DFT results

[HSE06 on r2SCAN+rVV10 geometries] B3-type GaN with Gd at 4.17% cation-site occupancy, stress-free, one quasi-random Ga46Gd2N48 cell (remark: this method missed its lab check; 4f levels left out): calculated band gap (counting any defect levels) = 3.07 eV
[LAK on r2SCAN geometries] amorphous InGaZnO4 generated with a cooling rate of 270 K/ps, O atom (bonded to 2 Ga and 1 Zn; 3.94 Å from the defect) at an O vacancy holding one H (charge +1; as H on metal; the missing O was bonded to 2 In, 1 Ga and 1 Zn; nearest metals Ga at 1.8 Å, In at 2.2 Å, In at 2.3 Å, Zn at 2.4 Å and In at 3.6 Å) (remark: such values missed their lab check; a learned potential made the glass): ¹⁷O quadrupole coupling constant (C_Q) = 5.31 MHz